Simulation summary

According to DFT (r2SCAN), the (Ga<sub>Si</sub>–In<sub>Si</sub>) defect complex in Si (net spin 0 μB at charge 0 and 1 μB at charge -1) (remark: such values missed their lab check) has an emission width at 0 K (electron capture at charge 0) of 0.14 eV and an emission width at 0 K (hole capture at charge -1) of 0.11 eV. According to DD-r²SCAN, the (Mg<sub>Si</sub>–P<sub>C</sub>) defect complex in 4H-SiC in P6<sub>3</sub>mc (on the quasi-cubic site of C and the quasi-cubic site of Si, net spin 3 μB at charge +2 and 2 μB at charge +1) (remark: the spin is unsure; such values missed their lab check) has an emission width at 0 K (electron capture at charge +2) of 0.40 eV. According to HISS, the Re<sub>Al</sub> defect in α-Al<sub>2</sub>O<sub>3</sub> in R-3c (net spin 2 μB at charge +2 and 3 μB at charge +1) (remark: such values missed their lab check) has an emission width at 0 K (electron capture at charge +2) of 0.81 eV and an emission width at 0 K (hole capture at charge +1) of 0.72 eV.